The reaction BuSH → SBu* + H* (by S-H scission, opening one of the surface's Si-Si bonds; BuSH = butanethiol) on Si(110) covered by a monolayer of hydrogen (one atom bound to each uppermost Si) (surface cell area 1.25 nm², p = 10 Pa) was studied in transition-state theory on HSE06-D3(BJ)//r2SCAN+rVV10 (remark: r2SCAN+rVV10 missed its lab check on sticking probabilities; the product can fall back, so it assumes a further step that takes 1 s), where its log10 of net reaction events per site per second at 150 °C, disregarding competing reactions equals -15.1, its log10 of net reaction events per site per second at 250 °C, disregarding competing reactions equals -12.4, its log10 of net reaction events per site per second at 350 °C, disregarding competing reactions equals -11.5 and its log10 of net reaction events per site per second at 450 °C, disregarding competing reactions equals -11.7.
CCHCH2CCCHCHC(a) → CHCCCH2CHC(a) + CHC(a) on the rhodium (211) surface was studied in RPBE//rev-vdW-DF2, where its forward barrier Ea,fwd, referenced to the adsorbed reactant equals 1.11 eV.
Within HSE06 hybrid DFT, a nitrogen-for-oxygen substitution in alpha-aluminum(III) oxide [No. 167] (charge +2, spin 1/2, about C1 symmetry, nucleus: Al with 5 O at 1.85 to 1.99 Å and 1 N at 1.96 Å, 1.96 Å from the atom with the most spin) is found to have a ²⁷Al quadrupolar coupling constant of 4.33 MHz, an EFG asymmetry parameter η of 0.75, a net unpaired spin inside the atomic Voronoi polyhedron of -0.004 electrons, a site-projected net spin of s character (PAW sphere) of -0.002 electrons and an atomic p spin population ρp (PAW sphere) of -0.004 electrons.
the isolated neutral K–Nb diatomic system (lowest state found, E(AB) − E(A) − E(B)) was studied in scalar-relativistic LDA (remark: not checked against measurements), where its energy relative to the separated atoms at R = 0.6 Å equals 810.5 eV, its energy relative to the separated atoms at R = 0.7 Å equals 497.3 eV, its energy relative to the separated atoms at R = 0.8 Å equals 311.7 eV, its energy relative to the separated atoms at R = 0.9 Å equals 194.1 eV, its energy relative to the separated atoms at R = 1 Å equals 124.6 eV and its energy relative to the separated atoms at R = 1.1 Å equals 82.36 eV.
A lithium-for-gallium substitution in α-gallium mononitride (charge 0, spin 1, about Cs symmetry, nucleus: Ga with 4 N at 1.94 to 1.95 Å, 3.54 Å from the atom with the most spin) was studied in HSE06 hybrid DFT (remark: the isotropic part lacks core polarization), where its smallest-magnitude principal value of the ⁶⁹Ga hyperfine tensor equals -5.69 MHz, its ⁶⁹Ga principal hyperfine coupling constant (second largest in magnitude) equals -6.40 MHz and its ⁶⁹Ga principal hyperfine coupling constant (largest in magnitude) equals -6.50 MHz.
MoOF4 adsorbed on hydroxylated monoclinic ZrO2(-111), with 4.5 bridging OH per nm² (1.33 nm² cell, gas at 10 Pa) was studied in transition-state theory on ωB97M-V//r2SCAN+rVV10 (remark: not checked against measurements; includes a rearrangement of the surface), where its log10 of the equilibrium site occupancy (fraction of sites) by the intact molecule at 250 °C, neglecting reactions equals 0.0.
interstitial O in amorphous In-Ga-Zn oxide (In:Ga:Zn = 4:1:1) (at a site where it rests at charge 0 as a peroxide ion, with O bonded to Ga at 1.94 Å, Zn at 2.11 Å, In at 2.47 Å, and O bonded to In at 2.25 Å, In at 2.29 Å, Fermi level at the conduction band minimum, against ½O2) was studied in HSE06 hybrid DFT (remark: a learned potential made the glass; not checked against measurements, and a related check on crystals missed; one site in one model), where its formation energy at charge 0 equals 0.99 eV and its formation energy at charge -2 equals -0.40 eV.
Within r2SCAN+rVV10, the 180° wall between polar domains on the (11-20) plane of wurtzite Al0.500Mg0.250Hf0.250N (inversion domain boundary of armchair type, one random atomic arrangement on 240 sites, no configurational averaging) is found to have a lattice parameter a of a single domain of 3.318 Å and a unit-cell edge c of a single domain of 4.981 Å.
Within HSE06 on r2SCAN+rVV10 geometries, P42/nmc tetragonal ZrO2, La on 12.5% of cation sites, compensating O vacancies on 3.12% of O sites (in-plane lattice fixed to the polar phase's (001) plane at 0% biaxial strain, most stable orientation of this phase, one Zr28La4O62 special quasirandom structure) (remark: not checked against measurements; the tetragonal cell is distorted, and is tetragonal only on average) is found to have a calculated electronic band gap (counting any defect levels) of 5.47 eV.
Within r2SCAN meta-GGA, H_i in a-In-Zn-O (In:Zn = 2:1) (defect charge -1, H bridging Zn and In at 1.72 and 1.82 Å respectively, H to nearest O 2.47 Å) (remark: a learned potential made the glass; this method's wavenumbers just missed their lab check) is found to have a highest harmonic vibrational frequency of H of 1684 cm-1 and a net atomic charge of H from Bader analysis of -0.42 e.
An O atom (bonded to 1 In and 2 Zn at 1.88 to 2.00 Å) in amorphous-phase InGaZnO4 (pristine, quenched model 7) was studied in LAK on r2SCAN geometries (remark: such values missed their lab check; a learned potential made the glass), where its electric quadrupole coupling constant C_Q of the O-17 nucleus equals 4.59 MHz.
the reaction H2* + F* → HF* + H* on Mo(110) precovered with 8.0 O per nm² (slab cell with a surface area of 1.12 nm²) was studied in harmonic transition-state theory on optB88-vdW//rev-vdW-DF2 (remark: the same calculation in rev-vdW-DF2 missed its lab check on clean surfaces' barriers), where its log10 of the forward rate constant in s⁻¹ at 200 °C, per site at unit coverages equals 0.4, its log10 of the forward rate constant in s⁻¹ at 300 °C, per site at unit coverages equals 2.1, its log10 of the forward rate constant in s⁻¹ at 400 °C, per site at unit coverages equals 3.3 and its log10 of the site-normalized backward rate constant in s⁻¹ at unit coverages, 300 °C equals 9.4.
One HF molecule in hydrogenated amorphous silicon carbide (SiC:H) with 42% H (modelled as Si40C44H60) (at one cell's lowest site, centred 2.23 Å from the nearest atom of the undisturbed glass, closest contact H to H 1.45 Å, at rest) was studied in r2SCAN+rVV10 (remark: the glass is a bond-switching model), where its atoms-in-molecules (AIM) net molecular charge equals -0.07 e, its intramolecular bond distance equals 0.955 Å, its largest atomic displacement u_max (glass atoms only) equals 0.09 Å and its glass deformation energy E_def equals 0.03 eV.
gaseous W(C5H4tBu)2H2 (from the crystal with space group P-1, 2 formula units per primitive cell, hypothetical packing copied from the Mo analogue) was studied in rev-vdW-DF2, where its electric dipole moment equals 0.96 D and its average length of the W–C bonds equals 2.298 Å.
Within scalar-relativistic LDA, the isolated neutral K–Ru diatomic system (collision treated classically, repulsive wall only, lowest state found, as a function of relative translational energy) (remark: not checked against measurements) is found to have an elastic momentum-transfer cross section Qm at 100 eV of 3.80 Å², an elastic momentum-transfer cross section Qm at 300 eV of 2.38 Å², an elastic momentum-transfer cross section Qm at 1000 eV of 1.29 Å² and an elastic momentum-transfer cross section Qm at 3000 eV of 0.636 Å².
Within harmonic transition-state theory on optB88-vdW//rev-vdW-DF2, CHOH(a) → CH(a) + OH(a) on the cobalt (0001) surface (remark: the same calculation in rev-vdW-DF2 missed its lab check on barriers) is found to have a decadic logarithm of the forward rate coefficient in s⁻¹ at 200 °C of 7.8, a decadic logarithm of the forward rate coefficient in s⁻¹ at 300 °C of 8.7, a decadic logarithm of the forward rate coefficient in s⁻¹ at 400 °C of 9.4 and a log10 of the site-normalized backward rate constant in s⁻¹ at unit coverages, 300 °C of -0.5.